{"compound": "MgTiO3", "space_group": "C2/c, monoclinic", "system": "in the unit cell of MgGeO3", "method": "PBEsol", "mean nearest-neighbour (NN) spacing [Å]": 1.838, "⟨d⟩ from the Ti site to its 4 NNs [Å]": 1.814}
{"compound": "ordered CoGe0.5Si0.5", "space_group": "Pmc21, orthorhombic", "system": "in the unit cell of Pd2GeSi", "method": "PBEsol", "mean nearest-neighbour (NN) spacing [Å]": 2.418, "⟨d⟩ from the Co site to its 10 NNs [Å]": 2.700}
{"compound": "ZrSSe", "system": "two-dimensional crystal, +1.6% in-plane biaxial strain", "method": "PBEsol", "mean nearest-neighbour (NN) spacing [Å]": 2.602, "geometric thickness (center to center of the outermost atoms) [Å]": 2.970, "min. Zr–1NN distance [Å]": 2.555, "longest Zr bond length in the first coordination shell [Å]": 2.696}
{"compound": "PbSe", "system": "two-dimensional crystal, -1% in-plane uniaxial strain perpendicular to the shortest lattice vector", "method": "PBEsol", "mean nearest-neighbour (NN) spacing [Å]": 2.797, "geometric thickness (center to center of the outermost atoms) [Å]": 2.853, "min. Se–1NN distance [Å]": 2.797, "longest Se bond length in the first coordination shell [Å]": 3.053, "in-plane transverse strain [%]": 0.599}
{"compound": "Ge3SiO8", "space_group": "C2", "system": "+2% biaxial strain in the (001) plane, other dimensions held", "method": "r2SCAN", "mean nearest-neighbour (NN) spacing [Å]": 1.693, "min. Si–1NN distance [Å]": 1.622, "longest Si bond length in the first coordination shell [Å]": 1.622}
{"compound": "In2Al2N3As", "space_group": "Cm, monoclinic", "system": "uniaxially strained by +2.4% along [010], zero transverse strain", "method": "PBEsol", "mean nearest-neighbour (NN) spacing [Å]": 2.038, "min. Al–1NN distance [Å]": 1.880, "longest Al bond length in the first coordination shell [Å]": 2.070}
{"compound": "ordered GaP0.5As0.5", "space_group": "P-4m2, tetragonal", "system": "in the unit cell of In2PAs", "method": "PBEsol", "mean nearest-neighbour (NN) spacing [Å]": 2.577, "⟨d⟩ from the Ga site to its 4 NNs [Å]": 2.591}
{"compound": "PtIr3GeSi3", "space_group": "Pm, monoclinic", "system": "uniaxially strained by +2.4% along [010], zero transverse strain", "method": "PBEsol", "mean nearest-neighbour (NN) spacing [Å]": 2.427, "min. Si–1NN distance [Å]": 2.398, "longest Si bond length in the first coordination shell [Å]": 2.888}
{"compound": "ordered In0.4Ga0.6P0.4As0.6", "space_group": "Cm, monoclinic", "system": "+1.5% biaxial strain in (010), no Poisson relaxation", "method": "PBEsol", "mean nearest-neighbour (NN) spacing [Å]": 2.460, "min. In–1NN distance [Å]": 2.553, "longest In bond length in the first coordination shell [Å]": 2.655}
{"compound": "Li3Cu5O4", "space_group": "C2, monoclinic", "system": "in the unit cell of In3Cu5O4", "method": "r2SCAN", "mean nearest-neighbour (NN) spacing [Å]": 1.838, "average Li-site bond length (first coordination sphere) [Å]": 2.254}
{"compound": "Ag3AsSe3", "space_group": "R3c, rhombohedral", "system": "+2.25% biaxial strain in (0001), no Poisson relaxation", "method": "PBEsol", "mean nearest-neighbour (NN) spacing [Å]": 2.504, "min. As–1NN distance [Å]": 2.459, "longest As bond length in the first coordination shell [Å]": 2.459}
{"compound": "Pt3NiSi4", "space_group": "Pm, monoclinic", "system": "+3% biaxial strain in (001), no Poisson relaxation", "method": "PBE", "mean nearest-neighbour (NN) spacing [Å]": 2.414, "min. Ni–1NN distance [Å]": 2.394, "longest Ni bond length in the first coordination shell [Å]": 2.930}